DFT results

When Sr2MnTeO6 in C2/m is calculated with DFT (r2SCAN), the net magnetization is 0.5 μ_B/atom.

When buetschliite-type K<sub>2</sub>MnSe<sub>2</sub>O<sub>6</sub> is calculated with DFT (r2SCAN), the net magnetization is 0.0 μ_B/atom.

We ran DFT (r2SCAN) on orthorhombic Cr<sub>3</sub>Hf<sub>2</sub>ZrN<sub>6</sub> in Amm2 (+4.5% [010]/[100] shear strain) and found that its net magnetization is 0.7 μ_B/atom.

We ran DFT (PBE) on tetragonal Na<sub>4</sub>IrO<sub>4</sub> in I4/m (uniaxial strain ε = -2.4% along [110]) and found that its net magnetization is 0.3 μ_B/atom.

We ran DFT (PBE) on cubic Li<sub>2</sub>Ni<sub>3</sub>Si in P4<sub>3</sub>32 and found that its net magnetization is 0.0 μ_B/atom.

When Mn3BN3 in P4/mmm is calculated with rVV10, the net magnetization is 1.4 μ_B/atom.

We ran DFT (r2SCAN) on Mn3NiMgO8 in R-3m, #166 and found that its net magnetization is 0.0 μ_B/atom.

When tetragonal BaCaRu<sub>2</sub>O<sub>6</sub> in I-42m is calculated with optB88-vdW, the net magnetization is 0.4 μ_B/atom.

We ran DFT (PBEsol) on orthorhombic Co<sub>5</sub>PdGe<sub>2</sub>Si in Amm2 and found that its net magnetization is 0.5 μ_B/atom.

When TiZn2 in P63/mmc (-1.5% uniaxial strain along [11-20], other dimensions held) is calculated with DFT (PBE), the net magnetization is 0.4 μ_B/atom.

When trigonal Pr<sub>2</sub>O<sub>3</sub> in P-3m1 (uniaxial strain ε = +1.5% along [1-100]) is calculated with DFT (PBEsol), the net magnetization is 0.8 μ_B/atom.

We ran DFT (r2SCAN) on orthorhombic Co<sub>2</sub>GaO<sub>3</sub>F in Pnma and found that its net magnetization is 0.9 μ_B/atom.